Calculated properties

We ran r2SCAN shifted to the HSE06 gap on PtBiAgS3 in P2_12_12_1 and found that its n_a(589 nm) is 4.00, its RI at 589 nm (along b) is 4.35 and its refractive index n_c at 589 nm is 5.25. When Na2Li3AuO4 in C2/m is calculated with r2SCAN shifted to the HSE06 gap, the 589 nm refractive index for polarization 28° off the c-axis is 1.70, the RI at 589 nm (along b) is 1.99 and the principal refractive index at 589 nm (46° from a) is 2.04. We ran r2SCAN shifted to the HSE06 gap on BiAgP2O7 in P2_1/c and found that its 589 nm refractive index for polarization 52° off the c-axis is 1.84, its RI at 589 nm (along b) is 1.84 and its principal refractive index at 589 nm (30° from a) is 1.86. We ran r2SCAN+rVV10 shifted to the HSE06 gap on NpBr2F in R3m and found that its n_⊥c (λ = 589 nm) is 1.97 and its refractive index n_c at 589 nm is 1.95.